{"formula": "K4Ta3NbO12", "sg": "Im-3m, #229", "xc": "HSE06", "calculated band gap [eV]": 3.4}